Computed values

[HSE] monoclinic ZrO₂, Ca_Zr–Hᵢ, charge 0, spin 1/2, about C1 symmetry, nucleus: Zr with 7 O at 2.07 to 2.23 Å, 3.56 Å from the atom with the most spin, mean of 2 alike (remark: this charge is never the stable one; the isotropic part lacks core polarization): axial ⁹¹Zr hyperfine coupling b (A∥ = a + 2b) = -0.54 MHz
[r²SCAN on HSE06 geometries] HfZrO4 in Pc, F on O's site next to La on Zr's site, polar orthorhombic phase, Hf and Zr in alternate (001) planes, charge -1, spin 1/2, on the O site with 1 Hf and 2 Zr at a mean 2.11 Å, about C1 symmetry, nucleus: Zr with 7 O at 2.07 to 2.22 Å, 3.3 Å from the atom with the most spin (remark: hardly checked against measurements for such a metal; this charge is never the stable one; the orbital term is left out, and may be large; the isotropic part lacks core polarization; in a test radical the isotropic part was over 25% off the all-electron value): axial ⁹¹Zr hyperfine coupling b (A∥ = a + 2b) = -3.56 MHz